SrPd8P2 (C2/m) by r2SCAN → ΔE<sub>f</sub> -0.61 eV atom⁻¹
Ni<sub>3</sub>Al<sub>2</sub> (Fdd2) by r2SCAN → ΔE<sub>f</sub> -0.51 eV atom⁻¹
SrIn<sub>8</sub> (I4/mmm) by r2SCAN → ΔE<sub>f</sub> -0.18 eV atom⁻¹
Y<sub>2</sub>In<sub>3</sub>Ge<sub>3</sub> (Pmmm) by r2SCAN → ΔE<sub>f</sub> -0.44 eV atom⁻¹
Rh₂ErB₂C (#139) by r2SCAN → ΔE<sub>f</sub> -0.67 eV atom⁻¹
WOBr<sub>4</sub> (I4) by r²SCAN+rVV10 → ΔE<sub>f</sub> -1.00 eV atom⁻¹; vs measured: formation enthalpy = -548 kJ/mol (tetragonal)
C<sub>12</sub>H<sub>18</sub>N<sub>8</sub>O<sub>6</sub> (P-1) by r²SCAN+rVV10 → ΔE<sub>f</sub> -0.20 eV atom⁻¹
Ca<sub>3</sub>Ti<sub>2</sub>O<sub>7</sub> (Pbcn) by r2SCAN → ΔE<sub>f</sub> -3.40 eV atom⁻¹; vs measured: Ca3Ti2O7 (Cmc21): formation enthalpy = -3950.5 kJ/mol (298 K)
Cu2AuGaTe4 (I-42m) by r²SCAN+rVV10 → ΔE<sub>f</sub> -0.15 eV atom⁻¹
LaNiSi<sub>3</sub> (I4mm) by r2SCAN → ΔE<sub>f</sub> -0.67 eV atom⁻¹
ZnSn<sub>2</sub> (Fm-3m) by r2SCAN → ΔE<sub>f</sub> 0.16 eV atom⁻¹
Hf<sub>4</sub>AuC<sub>2</sub>As (P-6m2) by r2SCAN → ΔE<sub>f</sub> -0.94 eV atom⁻¹
Tl3Ag(SeO4)2 (P-3m1) by r2SCAN → ΔE<sub>f</sub> -0.81 eV atom⁻¹
Sc<sub>3</sub>Mo<sub>2</sub>Ge<sub>4</sub> (Pnma) by r2SCAN → ΔE<sub>f</sub> -0.65 eV atom⁻¹
HfTi4Nb2 (R-3m) by r2SCAN → ΔE<sub>f</sub> 0.07 eV atom⁻¹
RaInSb (Pnma) by r²SCAN+rVV10 → ΔE<sub>f</sub> -0.83 eV atom⁻¹